Simulation summary

According to r2SCAN, GeNTi3 (space group No. 63) (remark: metallic, and in good metals electrons carry most of the heat) has an electronic thermal conductivity from the Wiedemann–Franz law at 300 K of 24 W m⁻¹ K⁻¹, a B/G ratio of 1.69, a longitudinal speed of sound of 7.50 km s⁻¹, a transverse wave speed cT of 4.31 km s⁻¹, an average elastic wave velocity vm of 4.79 km s⁻¹, a ΘD of 601 K and a minimal lattice thermal conductivity (k_min) of 1.6 W m⁻¹ K⁻¹. According to r²SCAN+rVV10, BrCs2I5Nb (space group No. 107) has an occupation n_5p per Cs atom of 6.0, an occupied Cs 5p band centre relative to the VBM of -8.16 eV, an occupation n_4d per Nb atom of 3.8, an occupied Nb 4d band centre relative to the VBM of -2.99 eV, an occupation n_5p per I atom of 5.4 and an occupied I 5p band centre relative to the VBM of -2.22 eV. At the r²SCAN+rVV10 level, EuMg2Bi2 (space group P-3m1) shows a bulk elastic modulus of 40 GPa. At the r2SCAN level, Ir2S6Ta9 (space group No. 189) shows a mean imaginary part of the interband dielectric function from 800 to 2500 nm of 29. According to r2SCAN, In6La2Sr (space group No. 191) has a mean net atomic charge of Sr from Bader analysis of 1.31 e, a mean net atomic charge of La from Bader analysis of 1.27 e and a mean net atomic charge of In from Bader analysis of -0.64 e. According to HSE06, BaCo2S3 (space group No. 63) has a calculated band gap of 1.89 eV. According to r²SCAN+U, Fe7H4O24P6 (space group No. 2) has a shear modulus of 40.6 GPa, an E of 107 GPa, a Poisson's ratio of 0.32, a crystallographic density Dx of 3.66 g/cm³, a B of 94.3 GPa and an AU of 0.67. At the r2SCAN level, HfNi5Ge (space group P4/mmm) shows an occupation n_5d per Hf atom of 3.2, a mean energy of the filled hafnium 5d states measured from the Fermi level of -3.46 eV, an occupation n_3d per Ni atom of 8.9, a mean energy of the filled nickel 3d states measured from the Fermi level of -2.39 eV, an occupation n_4s per Ge atom of 1.5 and a mean energy of the filled germanium 4s states measured from the Fermi level of -10.10 eV. At the r²SCAN+rVV10 level, C13H14N4OS (space group No. 4) shows an E_hull of 216 meV/atom, a cohesive energy of the solid of 4.86 eV/atom and a crystallographic density Dx of 1.49 g/cm³. According to r2SCAN, CuFeRh (space group No. 129) has a ρλ along the worst axis of 16.0 ×10⁻¹⁶ Ω m² and a spin polarization of the current of 52 %. At the r2SCAN level, C3Mn2Y2 (space group No. 12) shows a Re(ε) at 633 nm of 3.7 and an Im(ε) at 633 nm of 18. According to r²SCAN+rVV10, F5O2Sn (space group No. 5) has an occupation n_5s per Sn atom of 0.5, an occupied Sn 5s band centre relative to the VBM of -5.64 eV, an occupation n_5p per Sn atom of 0.6, an occupied Sn 5p band centre relative to the VBM of -3.26 eV, an occupation n_2p per O atom of 3.4 and an occupied O 2p band centre relative to the VBM of -6.65 eV. According to r2SCAN, Sc3Th5 (space group No. 123) has an imaginary part of the dielectric constant due to interband transitions at 3 eV of 10 and an imaginary part of the dielectric constant due to interband transitions at 5 eV of 5.6. At the r2SCAN level, Au3Cu4Ga (space group No. 71) shows an unscreened intraband plasma energy of 6.47 eV, a lowest bare plasma energy over all polarisations of 5.54 eV, a LSPR quality factor −ε′/ε″ (λ = 633 nm) of 1.4, a solar absorptance αs (opaque) of 23 %, a daylight transmittance of a 10 nm film of 37 % and a hyperbolic bandwidth of 0.00 eV. According to r2SCAN, AlGa2Zn5 (space group No. 55) has a wavelength of the dip in reflectivity of 640 nm and a dip reflectivity R_dip of 79 %. At the r²SCAN shifted to the HSE06 gap level, MoN2Zn (space group No. 186) shows a calculated absorption threshold measured from the band-gap energy of 1.50 eV, a direct absorption onset at α = 10 μm⁻¹ of 2.50 eV, a direct contribution to the absorption coefficient at 589 nm of 2.2 per μm and a maximum theoretical PV efficiency for a 0.5-micrometer-thick absorber (direct absorption only) of 2.9 %.